Calculated properties

At the PBEsol level, the band of the antisymmetric Si-H stretch of SiH3 bonded to Si (2 modes per cell) at the reacting site after the step SiH4(g) → SiH3* + H* (at two neighbouring top atoms (bare Si and bare Si)) on otherwise H-covered Si(111) (1.2 nm² cell) (remark: the product may have lower forms) shows a harmonic vibrational frequency (intensity-weighted average) of 2149 cm^-1.
According to r²SCAN+rVV10, the band of the antisymmetric deformation of CH3 bonded to In (4 modes per cell) at the reacting site after the step O-H* + InMe3 → O-InMe2* + CH4 on alpha-cristobalite SiO$_2$ (101) surface carrying 4.9 × 10¹⁴ single silanols/cm² (slab model with a cell area of 1.6 nm²) (remark: such values missed their lab check in r2SCAN+rVV10; the product may have lower forms) has a harmonic vibrational frequency (intensity-weighted average) of 1443 cm^-1 and a harmonic frequency of the deuterated isotopologue (D replacing H) of 1044 cm^-1.